Computed values

We ran r²SCAN on SnPt4Si (R-3m, No. 166) and found that its formation energy is -0.56 eV/atom.
We ran r²SCAN on GaCu2Mg (Fm-3m, No. 225) and found that its formation energy is -0.14 eV/atom.
When BaLaAs2S6 (P21/c) is calculated with r²SCAN+rVV10, the formation energy is -1.30 eV/atom.
We ran r²SCAN on Ir2Ca2GeSi (P4mm, No. 99) and found that its formation energy is -0.81 eV/atom.